First-principles data

According to r2SCAN on HSE06 geometries, Zr on Hf's site next to interstitial H in monoclinic HfO2 [P21/c] (charge 0, spin 1/2, about C1 symmetry) (remark: this charge is never the stable one) has a net spin on all the H atoms of 0.01 electrons, a net spin on all the Hf atoms of 0.24 electrons, a net spin on all the O atoms of 0.31 electrons and a net spin on all the Zr atoms of 0.43 electrons.
According to DD-PBE0 on HSE06 geometries, the H–vacancy complex (H_i–Va_O) in hexagonal lanthanum oxide (charge -3, spin 1, on the O site with 4 La at a mean 2.39 Å, about C3v symmetry) (remark: not fully relaxed) has a net spin on all the H atoms of 0.04 electrons, a net spin on all the La atoms of 1.13 electrons and a net spin on all the O atoms of 0.83 electrons.
According to HSE06 hybrid DFT, the H–Si complex (H_i–Si_Zr) in m-zirconia (0 charge state, S = 1/2, symmetry close to C1) (remark: this charge is never the stable one) has a net spin on all the H atoms of 0.23 electrons, a net spin on all the O atoms of 0.35 electrons, a net spin on all the Si atoms of 0.39 electrons and a net spin on all the Zr atoms of 0.03 electrons.